Benchmark for BaNi2Al9 (P6/mmm)

Density. Experiment gives 3.8 g/cm³ (single crystal, measured density). Calculations give 3.897 g/cm³ with PBEsol and 3.86 g/cm³ with r2SCAN.

Lattice constant a. Experiment gives 7.93 Å (single crystal, X-ray diffraction). Calculations give 7.893 Å with PBEsol, 7.944 Å with PBE and 7.904 Å with r2SCAN.

Lattice constant c. Experiment gives 3.96 Å (single crystal, X-ray diffraction). Calculations give 3.958 Å with r2SCAN, 3.974 Å with PBE and 3.93 Å with PBEsol.